{"compound": "ordered Hf0.5Ti1.5Pt3", "space_group": "Amm2", "method": "DFT (r2SCAN)", "formation energy [eV/atom]": -1.0}
{"compound": "Ca2O2Cl3", "space_group": "C2/m", "method": "MACE-MPA-0 (machine-learned potential)", "remark": "doubtful: it relaxed to a cell whose proportions differ from the given one's by over 8%", "formation energy [eV/atom]": -2.1}
{"compound": "BaAuGe2", "space_group": "Cmcm", "method": "PET-MAD-S 1.6 (machine-learned potential)", "formation energy [eV/atom]": -0.6}
{"compound": "La8P4SeS2", "space_group": "C2/m", "method": "hybrid DFT (HSE06)", "formation energy [eV/atom]": -1.9}
{"compound": "YRhZn2Cd2", "space_group": "Imm2", "method": "DFT (r2SCAN)", "formation energy [eV/atom]": -0.3}
{"compound": "BaMnPtO6", "space_group": "P312", "method": "DFT-PBEsol", "formation energy [eV/atom]": -1.5}
{"compound": "GaBiTe2", "space_group": "R-3m", "method": "DFT-PBEsol", "formation energy [eV/atom]": -0.2}
{"compound": "V2SnPt2Se10", "space_group": "Cm", "system": "sheet, 1-layer-thick film", "method": "MACE-MPA-0 (machine-learned potential)", "remark": "doubtful: it includes the strain energy of another functional's geometry", "formation energy [eV/atom]": -0.5}
{"compound": "Zr2Ti3C4N", "space_group": "Immm", "method": "SCAN+rVV10", "remark": "doubtful: it includes the strain energy of another functional's geometry", "formation energy [eV/atom]": -1.2}
{"compound": "β-NaFeO2-type MgSnN2", "method": "MS1", "remark": "doubtful: it includes the strain energy of another functional's geometry", "formation energy [eV/atom]": -0.4}
{"compound": "CuAgBiF8", "space_group": "Cm", "method": "optB88-vdW", "remark": "doubtful: it includes the strain energy of another functional's geometry", "formation energy [eV/atom]": -1.7}
{"compound": "Ba2In6Sn", "space_group": "P-3m1", "method": "DFT-PBEsol", "formation energy [eV/atom]": -0.4}
{"compound": "Au3Ag2Zn2", "space_group": "C2/m", "method": "optB88-vdW", "remark": "doubtful: it includes the strain energy of another functional's geometry", "formation energy [eV/atom]": -0.1}
{"compound": "FePt4Pd4", "space_group": "I4/mmm", "method": "DFT (LDA)", "remark": "doubtful: it includes the strain energy of another functional's geometry", "formation energy [eV/atom]": -0.1}
{"compound": "Mg4AuZn3", "space_group": "R-3m", "method": "BEEF-vdW", "remark": "doubtful: it includes the strain energy of another functional's geometry", "formation energy [eV/atom]": -0.2}
{"compound": "Pd3V2S8", "space_group": "P-3m1", "method": "mBEEF", "remark": "doubtful: it includes the strain energy of another functional's geometry", "formation energy [eV/atom]": -0.6}
{"compound": "ScRhAs", "space_group": "Pnma", "method": "vdW-DF-C09", "remark": "doubtful: it includes the strain energy of another functional's geometry", "formation energy [eV/atom]": -1.1}
{"compound": "Ga3SeS2", "space_group": "Cm", "system": "sheet, 1-layer-thick film", "method": "r2SCAN+D3(BJ)", "formation energy [eV/atom]": -0.7}
{"compound": "MgZn2HgSe2Te2", "space_group": "Pm", "method": "DFT-PBEsol", "formation energy [eV/atom]": -0.5}
{"compound": "TaTiSi3C5", "space_group": "Cm", "method": "optB88-vdW", "remark": "doubtful: it includes the strain energy of another functional's geometry", "formation energy [eV/atom]": -0.1}
{"compound": "SnO2", "space_group": "Pnma", "method": "PBEsol+D3", "remark": "doubtful: it includes the strain energy of another functional's geometry", "formation energy [eV/atom]": -1.7, "expt.": "SnO2 (tetragonal, P42/mnm): formation enthalpy -577.6 kJ/mol (298.15 K)"}
{"compound": "Sn3TeSe3", "space_group": "P21/m", "method": "SOGGA", "remark": "doubtful: it includes the strain energy of another functional's geometry", "formation energy [eV/atom]": -0.3}
{"compound": "U3O8", "space_group": "Cmmm", "method": "DFT-PBEsol", "formation energy [eV/atom]": -3.1, "expt.": "U3O8 (Amm2): formation enthalpy -3536 kJ/mol (298 K, combustion calorimetry)"}
{"compound": "LaIrO4", "space_group": "P21/c", "method": "r2SCAN+rVV10", "formation energy [eV/atom]": -2.1}